DFT results

crystal & space group & case & theory & bulk modulus K [GPa] \\
\hline
1T-platinum disulfide & - & on the lattice of PtSe2 & optB88-vdW & 20 \\
tetragonal GaAlP$_2$ & P$\bar{4}$m2 & on the lattice of GaAlAs2 & DFT (PBEsol) & 49 \\